{"compound": "bare Cu(100)", "system": "Si atom (in Cl5Si2; bonded to 3 Cl and Si) of reacted Si2Cl6 (split into Cl5Si2 (on Cu) and Cl (on Cu)), coverage 0.99 per nm²", "method": "PBEsol ΔSCF on r²SCAN+rVV10 geometries", "remark": "not checked against measurements; other products may be lower", "work-function-corrected Si 2p3/2 BE shift (adsorbate-free surface Φ added) relative to Si bonded to 3 Cl and Si in gas-phase Si2Cl6 [eV]": -2.29}
{"compound": "bare (110)-oriented molybdenum surface", "system": "Si atom (bonded to O and 3 C) of intact adsorbed SiMe3(OH), adsorbed at a surface density of 0.89 × 10¹⁴ per cm²", "method": "PBEsol ΔSCF on r²SCAN+rVV10 geometries", "remark": "not checked against measurements; the hole is probably overscreened in this small cell", "core-level Si 2p3/2 binding-energy shift (relative to Si bonded to O and 3 C in gaseous SiMe3(OH), after adding the adsorbate-free surface's work function) [eV]": -0.23}
{"compound": "bare, unpassivated (001) surface of the monoclinic polymorph of HfO2", "system": "Si atom (bonded to 3 H and N; one of 2 alike) of intact adsorbed trisilylamine, adsorbed at a surface density of 0.95 × 10¹⁴ per cm²", "method": "HSE06 ΔSCF on r²SCAN+rVV10 geometries", "remark": "not checked against measurements; the surface is metastable, as it has a lower form; at best metastable, as a reacted form is lower; a bond of the surface opens", "Si 2p3/2 binding energy shift relative to Si bonded to 3 H and N in gas-phase SiH3(NSi2H6) [eV]": -0.52}
{"compound": "clean AlN(10-10) slab", "system": "Si atom (in Cl3Si; bonded to 3 Cl, and to N of the surface) of the adsorbed product of the step Si2Cl6 → SiCl3* + SiCl3* (SiCl3 = trichlorosilyl), adsorbed at a surface density of 1.08 × 10¹⁴ per cm²", "method": "HSE06 ΔSCF on r²SCAN+rVV10 geometries", "remark": "not checked against measurements; the product may have lower forms", "Si 2p3/2 BE shift (reference: Si attached to Si and 3 Cl in Si2Cl6 vapor) [eV]": -0.88}
{"compound": "zinc-blende ZnS(110) with one H2S per top-layer Zn, one third dissociated to SH + H", "system": "Si atom (in Cl5Si2; bonded to 2 Cl and Si, and to S of the surface) of the adsorbed product of the step S-H* + Si2Cl6 → S-Si(SiCl3)Cl2* + HCl (SiCl3 = trichlorosilyl), adsorbed at a surface density of 0.82 × 10¹⁴ per cm²", "method": "HSE06 ΔSCF on r²SCAN+rVV10 geometries", "remark": "not checked against measurements; the surface is metastable, as it has a lower form; the product may have lower forms", "Si 2p3/2 BE shift (reference: Si attached to Si and 3 Cl in Si2Cl6 vapor) [eV]": -2.21}
{"compound": "Si(100)-(2×1) slab with one NH2 at the same end of every dimer in a row and one H at the opposite end", "system": "Si atom (bonded to 4 F, and to N of the surface) of intact adsorbed SiF4, adsorbed at a surface density of 0.85 × 10¹⁴ per cm²", "method": "PBEsol ΔSCF on r²SCAN+rVV10 geometries", "remark": "not checked against measurements", "Si 2p3/2 binding energy shift relative to Si bonded to 4 F in gas-phase SiF4 [eV]": -3.68}
{"compound": "(101) face of alpha-cristobalite SiO2 carrying 4.9 hydroxyls per square nanometre as single silanols", "system": "Si atom (in C5H14OSbSiTe; bonded to 3 C and Te) of the adsorbed product of the step O-Sb(OEt)2* + Te(SiMe3)2 → O-Sb(OEt)(Te(SiMe3))* + SiMe3(OEt) (earlier: Sb(OEt)3 binds at O-H and loses OEt as EtOH), adsorbed at a surface density of 0.61 × 10¹⁴ per cm²", "method": "PBEsol ΔSCF on r²SCAN+rVV10 geometries", "remark": "not checked against measurements; the product may have lower forms; less sure, as electrons probably drifted into a level that the hole pulls down", "core-level Si 2p3/2 binding-energy shift (relative to Si bonded to 3 C and Te in gaseous Te(SiMe3)2) [eV]": 0.07}
{"compound": "bare Ru(0001)", "system": "Si atom (bonded to C and 3 Cl) of intact adsorbed SiMeCl3, coverage 0.99 per nm²", "method": "RPBE ΔSCF on r²SCAN+rVV10 geometries", "remark": "not checked against measurements; at best metastable, as a reacted form is lower", "core-level Si 2p3/2 binding-energy shift (relative to Si bonded to C and 3 Cl in gaseous SiMeCl3, after adding the adsorbate-free surface's work function) [eV]": -1.41}